{"formula": "bare TiN(100)", "case": "reaction Ru(tmm)(CO)3 → Ru(tmm)(CO)2* + CO* (Ru(tmm)(CO)3 = tricarbonyl(trimethylenemethane)ruthenium) at a full inhibitor layer of pyrrole (bound by pyrrole → C4H4N* + ½ H2; 3.9 per nm²), less one molecule per cell,, 1.78 nm² cell", "xc": "r2SCAN+rVV10", "remark": "not checked against measurements; the inhibitors move aside, over an unknown barrier", "reaction energy from the separated reactants to the adsorbed products [eV]": 0.05}
{"formula": "reaction Ta(N(CH3)2)2(NH)* → Ta(N(CH3)2)2N* + H* on N-terminated ε-TaN(10-11)", "xc": "RPBE//rev-vdW-DF2", "remark": "this method puts whole depositions too far uphill", "reaction energy relative to isolated adsorbed species, without coadsorbate interactions [eV]": -0.79}
{"formula": "the reaction MoO(N(CH3)2)* → MoO* + N(CH3)2* on Mo(110)", "xc": "optB88-vdW//rev-vdW-DF2", "remark": "this method puts whole depositions too far uphill", "reaction energy relative to isolated adsorbed species, without coadsorbate interactions [eV]": 0.39}
{"formula": "SiH2I* → SiHI* + H* on the Mo/Si-terminated (110) surface of tetragonal MoSi2", "xc": "optB88-vdW//rev-vdW-DF2", "remark": "not checked against measurements", "reaction energy relative to isolated adsorbed species, without coadsorbate interactions [eV]": 0.21}
{"formula": "ring-opening step cyclo[CCHCHCHCH]* -> CHCHCHCHC* on the Co(0001) surface", "xc": "rev-vdW-DF2", "remark": "not checked against measurements", "reaction energy relative to isolated adsorbed species, without coadsorbate interactions [eV]": -0.53}
{"formula": "otherwise H-covered 4H-SiC(0001)", "case": "reaction SiHCl(g) → SiHCl* (addition to dangling bonds; the Si atom bridges the two sites) at two neighbouring top atoms (bare Si and bare Si), 0.98 nm² cell", "xc": "RPBE//r2SCAN+rVV10", "remark": "not checked against measurements; its electronic state is in doubt", "reaction energy relative to the separated reactants [eV]": -3.10}
{"formula": "amorphous SiO2 surface bearing 4.1 OH groups per nm²", "case": "reaction Mo(cht)(CO)3 → Mo(cht)(CO)2* + CO (Mo(cht)(CO)3 = tricarbonyl(cycloheptatriene)molybdenum) at a full inhibitor layer of (dimethylamino)trimethylsilane (bound by SiMe3(NMe2) + H* → SiC3H9* + C2H7N; 2.8 per nm²), 1.45 nm² cell", "xc": "ωB97M-V//r2SCAN+rVV10", "remark": "not checked against measurements; one patch of a glass that a learned potential made; the slab has a lower form", "overall reaction energy, separated reactants to separated products [eV]": 1.05}
{"formula": "amorphous HfO2 with 6.7 OH per nm²", "case": "reaction [C4H10O3P]H* + Hf(NEtMe)4 → [C4H10O3P]Hf(NEtMe)3* + HNEtMe (Hf(NEtMe)4 = tetrakis(ethylmethylamido)hafnium) at a full inhibitor layer of butylphosphonic acid (bound by BuPO3H2 + OH* → PC4H10O3* + H2O; 3.3 per nm²), 1.19 nm² cell", "xc": "HSE06-D3(BJ)//r2SCAN+rVV10", "remark": "not checked against measurements; one patch of a glass that a learned potential made", "reaction energy from the separated reactants to the adsorbed products [eV]": -1.32, "overall reaction energy, separated reactants to separated products [eV]": -0.84}
{"formula": "the reaction cyclo[CH(SiCl3)CHCHCHCH]* → (Cp)* + SiCl3* on Si-terminated TiSi(210) (axes b < c < a)", "xc": "rev-vdW-DF2", "remark": "not checked against measurements", "reaction energy relative to isolated adsorbed species, without coadsorbate interactions [eV]": -1.83}
{"formula": "reaction NiO(EtCp)* → NiO* + (EtCp)* on Ni(111)", "xc": "r2SCAN+rVV10//rev-vdW-DF2", "remark": "this method puts whole depositions too far uphill", "reaction energy relative to isolated adsorbed species, without coadsorbate interactions [eV]": 0.44}
{"formula": "AlH(CH3)2Cl(a) → AlH(CH3)2(a) + Cl(a) on IrAl(110)-Al/Ir", "xc": "optB88-vdW//rev-vdW-DF2", "remark": "this method puts whole depositions too far uphill; a bond is so stretched that an adsorbate may be little more than its pieces", "reaction energy relative to isolated adsorbed species, without coadsorbate interactions [eV]": 0.19}
{"formula": "dissociation of adsorbed SiBr2N(CH3)2 into SiBrN(CH3)2* and Br* on Si-terminated t-WSi2(112) (tetragonal)", "xc": "r2SCAN+rVV10//rev-vdW-DF2", "remark": "not checked against measurements", "reaction energy relative to isolated adsorbed species, without coadsorbate interactions [eV]": -0.21}